Computed values

PBEsol predicts that the Nb-Ir-Al compound Nb2IrAl3 [P63/mmc] has a volume of 15.3 Å³/atom. HISS gives the Zn-Al-Ga compound Zn3Al3Ga2 [R-3m] (remark: doubtful: it relaxed to a cell whose proportions differ from the given one's by over 8%) a volume of 15.9 Å³/atom. rMS-RPBEl gives the nickel tin antimonide NiSnSb [R-3m] a volume of 20.7 Å³/atom. PBEsol predicts that La3Co2Ga3 [C2/m] has a volume of 21.0 Å³/atom.